[PBEsol+D3(BJ)] BeBa2N2 [#139], under uniaxial strain of +1.5% in the [100] direction: calculated minimum direct band gap = 0.685 eV
[hybrid DFT (HSE06)] rutile SnO2 [P42/mnm], at 4.5 GPa: calculated minimum direct band gap = 3.166 eV [expt.: SnO2 (P42/mnm) at ambient pressure: band gap 3.47 eV (298 K)]